First-principles data

4H-carborundum, cadmium on the silicon site (Cd(Si)), 4H, Si(h) site, charge state +1, 3 unpaired electrons, free-carrier scattering neglected, defect concentration 1×10²⁰ cm⁻³, directionally averaged
functional: r2SCAN + T-matrix and Boltzmann transport
remark: this method missed its lab check on dopants that give free carriers; the defect's scattering is probably a little low; leaves out scattering by the defect's spin or reorientation
lattice thermal conductivity reduction at 300 K: 64 %
excess thermal resistivity at 300 K: 4.1 m K/kW

wurtzite zinc monoxide (P63mc), nitrogen in an interstitial position (N(i)), orientation-averaged, defect charge +1, spin moment 2 μB, concentration 1·10²⁰ cm⁻³, neglecting scattering by free electrons and holes
functional: PBEsol (partly with r2SCAN force constants) + T-matrix and Boltzmann transport
remark: the same calculation in r2SCAN missed its lab check on dopants that give free carriers; the defect's scattering is probably a little low; leaves out scattering by the defect's spin or reorientation; from a small supercell, whose images affect the defect strongly
lattice thermal conductivity reduction at 300 K: 24 %
excess thermal resistivity at 300 K: 6.7 m K/kW